According to HSE06 on r2SCAN geometries, Sn-doped 4H-SiC (P6₃mc, 3.0×10²¹ cm⁻³, 6.25% of Si sites substituted) (periodically repeated neutral dopants, h site coordinated by 4 C, r2SCAN lattice constants of the pristine host, site symmetry 3m, no SOC) (remark: not checked against measurements; another form is close in energy, and other methods may prefer it; other states lie between the host-like edges) has a computed gap between occupied and unoccupied bands of the doped supercell at the sampled k-points of 2.901 eV.
According to LAK on r2SCAN geometries, Ge-doped 4H-SiC (P6₃mc, 3.0×10²¹ cm⁻³, 6.25% of Si sites substituted) (periodically repeated neutral dopants, h site coordinated by 4 C, r2SCAN lattice constants of the pristine host, site symmetry 3m, no SOC) (remark: not checked against measurements; another form is close in energy, and other methods may prefer it; other states lie between the host-like edges) has a computed gap between occupied and unoccupied bands of the doped supercell at the sampled k-points of 2.968 eV.